First-principles data

We ran DFT-LDA on zinc blende Si0.5Ge0.5 (uniaxial strain ε = +2.4% along [001]) and found that its strain energy per atom is 4.286 meV per atom and its uniaxial stress (+ tensile, − compressive) is 2.803 GPa.

We ran bond-order (force field) on ZnTe [P6_422] (+4.5% shear deformation between [0001] and [1-100]) (remark: doubtful: it relaxed to a cell whose proportions differ from the given one's by over 8%) and found that its strain energy per atom is 4.075 meV per atom and its shearing stress is 1.185 GPa.

We ran GGA-PBEsol on post-perovskite MgGeO3 [Cmcm] (+1% biaxial strain in the (100) plane) and found that its strain energy per atom is 2.457 meV per atom and its mean in-plane stress σ∥ (positive = tensile) is 4.195 GPa.

When Al4Se3S3 [Cm] (-0.5% uniaxial strain along [001]) is calculated with rVV10, the strain energy per atom is 0.160 meV per atom and the uniaxial stress (+ tensile, − compressive) is -0.463 GPa.

When ordered Hg0.2Zn0.8Te [R3m] ([1-100] axis strained by +3%, remaining dimensions unchanged) is calculated with r2SCAN meta-GGA, the strain energy per atom is 6.438 meV per atom and the uniaxial stress (+ tensile, − compressive) is 2.251 GPa.

We ran r²SCAN+D3(BJ) on Hf2PtSe3Te3 [Cm] (uniaxial strain ε = -3% along [010]) and found that its strain energy per atom is 8.049 meV per atom and its uniaxial stress (+ tensile, − compressive) is -3.232 GPa.

We ran r2SCAN meta-GGA on In2C3N6 [C2/m] (+1.5% uniaxial strain along [100]) and found that its strain energy per atom is 0.458 meV per atom and its uniaxial stress (+ tensile, − compressive) is 0.880 GPa.

We ran r2SCAN meta-GGA on Cs3Au3P2 [R-3m] (+1.5% uniaxial strain along [11-20]) and found that its strain energy per atom is 0.346 meV per atom and its uniaxial stress (+ tensile, − compressive) is 0.225 GPa.

We ran r²SCAN+D3(BJ) on Sn3S2Se4 [P-3m1] (+4.5% biaxial strain in the (0001) plane) and found that its strain energy per atom is 39.00 meV per atom and its mean in-plane stress σ∥ (positive = tensile) is 5.135 GPa.

When NiSnO3 [R-3] ([11-20] axis strained by -2.25%, remaining dimensions unchanged) is calculated with rigid-ion Morse (force field), the strain energy per atom is 5.499 meV per atom and the uniaxial stress (+ tensile, − compressive) is -7.052 GPa.

When BaMgOPo [P6_3mc] (biaxially strained by +3% in the (0001) plane) is calculated with GGA-PBEsol, the strain energy per atom is 12.17 meV per atom and the mean in-plane stress σ∥ (positive = tensile) is 2.353 GPa.

We ran SG4 on Cu2ZnGeTe4 [I-42m] (uniaxial strain ε = +1.5% along [100]) and found that its strain energy per atom is 0.770 meV per atom and its uniaxial stress (+ tensile, − compressive) is 0.654 GPa.

We ran MACE-MPA-0+D3(BJ) (machine-learned potential) on ordered Sc0.75In0.25N [Pm-3m] (uniaxial strain ε = -3% along [111]) and found that its strain energy per atom is 12.12 meV per atom and its uniaxial stress (+ tensile, − compressive) is -11.15 GPa.

We ran AM05 on ordered GaP0.2As0.6Sb0.2 [R3m] (uniaxial strain ε = +1.5% along [11-20]) and found that its strain energy per atom is 1.512 meV per atom and its uniaxial stress (+ tensile, − compressive) is 1.376 GPa.

We ran rVV10 on BiSBr [P2_1/m] (biaxially strained by +0.8% in the (100) plane) and found that its strain energy per atom is 0.466 meV per atom and its mean in-plane stress σ∥ (positive = tensile) is 0.297 GPa.

We ran GGA-PBEsol on ordered Mg0.5Cd0.5S0.5Te0.5 [P3m1] (uniaxial strain ε = +0.5% along [0001]) and found that its strain energy per atom is 0.113 meV per atom and its uniaxial stress (+ tensile, − compressive) is 0.277 GPa.

We ran GGA-PBEsol on BaHfV2O8 [P-3m1] (-1% biaxial strain in the (10-10) plane) and found that its strain energy per atom is 1.078 meV per atom and its mean in-plane stress σ∥ (positive = tensile) is -1.066 GPa.

When CdIn2GeSbAs3 [Cm] (uniaxial strain ε = +0.75% along [010]) is calculated with GGA-PBEsol, the strain energy per atom is 0.324 meV per atom and the uniaxial stress (+ tensile, − compressive) is 0.492 GPa.

We ran r2SCAN meta-GGA on HfSnO4 [Cmmm] (biaxially strained by -1.5% in the (100) plane) and found that its strain energy per atom is 10.65 meV per atom and its mean in-plane stress σ∥ (positive = tensile) is -9.137 GPa.

We ran r2SCAN meta-GGA on rock salt CaO (biaxially strained by -0.8% in the (111) plane) and found that its strain energy per atom is 1.408 meV per atom and its mean in-plane stress σ∥ (positive = tensile) is -2.062 GPa.

We ran r²SCAN+D3(BJ)-ATM on brookite TiO2 [Pbca] (+2.25% shear deformation between [100] and [001]) and found that its strain energy per atom is 1.870 meV per atom and its shearing stress is 2.497 GPa.

We ran r²SCAN+D3(BJ) on SrMgC2O6 [R-3] (+2% biaxial strain in the (0001) plane, other dimensions held) and found that its strain energy per atom is 7.344 meV per atom and its mean in-plane stress σ∥ (positive = tensile) is 4.948 GPa.

We ran optB88-vdW on KNbO3 [P4mm] (-4.5% uniaxial strain along [001], other dimensions held) and found that its strain energy per atom is 21.30 meV per atom and its uniaxial stress (+ tensile, − compressive) is -14.68 GPa.

We ran BEEF-vdW on MgZr3 [I4/mmm] (biaxially strained by +1.5% in the (001) plane) and found that its strain energy per atom is 4.120 meV per atom and its mean in-plane stress σ∥ (positive = tensile) is 1.954 GPa.